First-principles data

compound & symmetry & method & remark & magnetic moment [μB/atom] \\
\hline
Hg1 O6 Ra2 W1 & Fm-3m, cubic & DFT-HSE06 & - & 0.00 \\
Al1 Na1 O2 & Pbca, orthorhombic & DFT-r2SCAN & - & 0.00 \\
F1 N1 Th1 & R-3m, rhombohedral & DFT-r2SCAN & - & 0.00 \\
Co1 Cs2 O3 & Cmcm, orthorhombic & r2SCAN+U & - & 0.00 \\
TiNb2CN2 & P-3m1 & DFT-r2SCAN & - & 0.00 \\
MgPd4In3 & Im-3m & DFT-PBEsol & - & 0.00 \\
O5 Ta2 & C2/m, monoclinic & r2SCAN+rVV10 & - & 0.00 \\
Al1 Au1 Ge1 Se4 & Pc, monoclinic & DFT-r2SCAN & - & 0.00 \\
Br6 Na1 O2 W2 & Immm, orthorhombic & r2SCAN+rVV10 & - & 0.00 \\
HgAlO2 & P63/mmc & DFT-r2SCAN & the magnetic order is undecided & 0.06 \\
La2 Yb1 & Immm, orthorhombic & DFT-r2SCAN & - & 0.00 \\
Al2 La1 Pd3 & P6/mmm, hexagonal & DFT-r2SCAN & - & 0.00 \\
Bi2 Pd1 & P-3m1, trigonal & r2SCAN+rVV10 & - & 0.00 \\
WMnP2 & P-3m1 & DFT-r2SCAN & - & 0.00 \\
In1 Mg1 Pt1 Sc1 & F-43m, cubic & DFT-PBEsol & - & 0.00 \\
Br1 In1 & Cmcm, orthorhombic & HSE06+D3 & - & 0.00 \\